compound  space group  case  functional  remark  result
Al4CuGa2Y  #123  -  DFT-LDA  -  volume per atom 17 A^3/atom
Hf2W2CN2  Imm2  -  r2SCAN meta-GGA  -  density of states N(E) averaged over approximately E_F ± 0.2 eV 0.439 states/eV per atom
BeZn3O4  P-4m2  -  MACE-MPA-0+D3(BJ) (machine-learned potential)  -  G_H 52.20 GPa; Young's modulus E in the Hill approximation 140.0 GPa; C11 232.2 GPa; C12 67.88 GPa; C13 130.1 GPa; C33 203.7 GPa
AsIn2O8Ta  #65  -  r2SCAN meta-GGA  without LO-TO splitting  highest-frequency Γ mode without LO–TO splitting 831 cm⁻¹
Ba6InGaO10  I-42m  +3% biaxial strain in the (001) plane, other dimensions held  HSE06 hybrid DFT  -  density of states N(E) averaged over approximately E_F ± 0.4 eV 0.816 states/eV per atom; E(ε) − E(0) 13.61 meV per atom; mean in-plane normal stress in the tension-positive convention 3.748 GPa
ordered YOI0.25Br0.75  #8  -  MACE-MPA-0+D3(BJ) (machine-learned potential)  -  G_H 18.86 GPa; Young's modulus E in the Hill approximation 47.32 GPa; highest Γ-point phonon frequency of the simulation cell 484.6 cm⁻¹; enthalpy of mixing ΔH_mix from the R-3m end members YOBr and YOI -0.109 meV per atom; polycrystalline Poisson's ratio ν (Hill average) 0.255
Al3CuTi2  #166  +0.75% biaxial strain in the (11-20) plane  DFT (PBEsol)  -  magnetic moment per atom 0.1 μ_B/atom
BaLi4Sb2  #166  -  SevenNet-0+D3(BJ) (machine-learned potential)  -  volume per atom 23 A^3/atom